Computed values

Task: estimate the r2SCAN result for Zn substituting for In in InGaAl2O6 in R3m (1 in 4).
Answer: net μ_spin per cell 1 μB and maximum local spin moment 0.126 μB

Q: What does r2SCAN give for BaPtO3 in P63mc (remark: doubtful)?
A: The electron band mass is 1.56 m₀.

Q: What does PBEsol give for a slab model of the (100) surface of Ca₂Ir₂In (thickness ≈ 10 Å, indices referred to the ordered cell, Sr substituted for the outermost Ca)?
A: The computed bandgap is 0.00 eV.

Task: estimate the PBEsol result for the (101̄1) Ti₂Cr₂C₃ surface in R3̄m, #166 (thickness t = 12.7 Å).
Answer: magnetic moment per atom 0.08 μ_B/atom

Q: What does PBEsol give for Nb₄VMn₅ in P4/mmm, #123?
A: The DOS within ~0.2 eV of EF is 0.357 states/eV per atom.

Q: What does LDA give for the neutral v_Pd defect (site 2 of 3) in Pd₅AuAl₆ in P2/m, #10 (supercell size: 24 atoms, reference: pure elements) (remark: doubtful: it includes the strain energy of another functional's geometry)?
A: The energy of formation is 2.01 eV.

Task: estimate the LDA result for the (112̄0) ZrIrAs surface in P6̄m2, #187 (thickness t = 10.8 Å) (remark: doubtful: it includes the strain energy of another functional's geometry).
Answer: surface energy per unit area 2.15 J m⁻²

Q: What does HSE06 give for S substituting for P (next to 1 Al and 3 Ga) in Ga2Al3N3P2 in R3m (1 in 8) (remark: doubtful: it includes the strain energy of another functional's geometry)?
A: The substitutional energy is -0.46 eV.

Task: estimate the HSE06 result for the B_C defect (next to 1 Al) in Y₃AlC₃ in Pmma, #51 (substitution level 1/12).
Answer: DOS within ~0.4 eV of EF 0.250 states/eV per atom

Q: What does PBEsol give for the C_N defect in LaPdGeN in P4/nmm, #129 (substitution level 1/8)?
A: The substitutional energy is 2.29 eV.

Q: What does r2SCAN give for MgSc₅CuNi₅ in Cm, #8?
A: The computed bandgap is 0.00 eV.

Task: estimate the rSCAN result for the neutral Ti_Pb defect (site 1 of 3) in Pb₃Hf₂TiO₉ in P3m1, #156 (periodic cell with 30 atoms).
Answer: net μ_spin per cell 2 μB and maximum local spin moment 1.443 μB

Q: What does r2SCAN+D3(BJ)-ATM give for the Al_Zn defect (site 5 of 6) in ordered Cd₀.₂₅Zn₀.₇₅S₀.₆₂₅Te₀.₃₇₅ in P3m1, #156 (substitution level 1/18) (remark: doubtful: it includes the strain energy of another functional's geometry)?
A: The substitutional energy is 1.00 eV.

Task: estimate the DD-r2SCANH result for the neutral Fᵢ defect in K₂Li₂PbO₄ in C2/m, #12 (periodic cell with 27 atoms).
Answer: computed energy gap between occupied and unoccupied states 4.247 eV, net μ_spin per cell 1 μB and maximum local spin moment 0.757 μB

Task: estimate the r2SCAN+rVV10 result for the Pb_Al defect in ordered Ga₁.₅Al₀.₅NP in Amm2, #38 (substitution level 1/4).
Answer: substitutional energy 3.50 eV

Task: estimate the PET-OMAD-S (machine-learned potential) result for the Si_Al defect (next to 6 Al and 6 Ta) in TiTa₅Al₂C₄ in P3m1, #156 (substitution level 1/8).
Answer: substitutional energy 0.11 eV

Task: estimate the HSE06 result for the Cs_K defect in KNbO₃ in Amm2, #38 (doped with 25% cesium).
Answer: cell parameter a 3.945 Å, lattice parameter b 5.845 Å, lattice parameter c 5.897 Å, average distance from the dopant site to its 12 nearest neighbors 2.922 Å and per-atom volume change ΔV/V0 4.719 %

Q: What does PBEsol give for FeCoZn in I4mm, #107 (remark: without LO-TO splitting)?
A: The ω_max(Γ) is 275 cm-1.

Q: What does optB86b-vdW give for the (100) NbAsO₅ surface in P4/n, #85 (thickness t = 6.6 Å)?
A: The ionization potential is 8.19 eV.

Q: What does HSE06 give for the (110) PtZnIn surface in F4̄3m, #216 (thickness t = 4.3 Å)?
A: The DOS within ~0.2 eV of EF is 0.285 states/eV per atom.

Q: What does PBEsol give for the (110) surface of DyPd2Sn in Fm-3m (7.1 Å film)?
A: The electron work function is 3.61 eV.

Q: What does PBEsol give for Sc₃Zn₄Si₂ in P6̄2m, #189?
A: The E_f is -0.61 eV/atom.

Q: What does SevenNet-0+D3(BJ) (machine-learned potential) give for the neutral Oᵢ defect in K₂Pb₂O₃ in I2₁3, #199 (supercell size: 28 atoms, reference: pure elements)?
A: The energy of formation is -0.45 eV.

Q: What does HSEsol give for the (112̄0) BaPd₂Ga surface in P6₃/mmc, #194 (thickness t = 8.8 Å) (remark: doubtful: it includes the strain energy of another functional's geometry)?
A: The surface energy per unit area is 0.90 J m⁻².

Task: estimate the HSE12 result for the Pt_Sn defect in Sn₆SiO₈ in I4̄m2, #119 (substitution level 1/12) (remark: doubtful).
Answer: computed maximum bandgap in the neighbourhood of the Fermi energy 1.031 eV

Q: What does HSEsol give for the neutral Mo_Ni defect in SrMoNiP₂ in I4̄m2, #119 (periodic cell with 25 atoms)?
A: The DOS within ~0.4 eV of EF is 0.378 states/eV per atom.

Q: What does HSE06 give for a neutral Ag-on-Te antisite in Ag2ZnSnS2Te2 in Fmm2 (32-atom cell, from the pure elements) (remark: doubtful: it includes the strain energy of another functional's geometry)?
A: The energy of formation is 1.70 eV.

Task: estimate the HSE06 result for the (101) surface of Ag5Cu4 in I4/mmm (11.3 Å film).
Answer: computed bandgap 0.00 eV

Q: What does PBEsol+SOC give for a sheet of MnC2O6 in R-3 (1 layer)?
A: The magnetic moment per atom is 0.33 μ_B/atom.

Task: estimate the PET-OMat-S (machine-learned potential) result for the Ti_Mn defect in V₆MnIn in Pm3̄, #200 (substitution level 1/4).
Answer: substitutional energy 0.51 eV

Q: What does PET-OMat-S (machine-learned potential) give for Mg₇In₂Ga₂ in C2/m, #12?
A: The mean atomic volume is 22.3 Å3/atom.

Q: What does PBEsol give for YScPd₂Ga₂ in P3̄m1, #164?
A: The computed bandgap is 0.00 eV.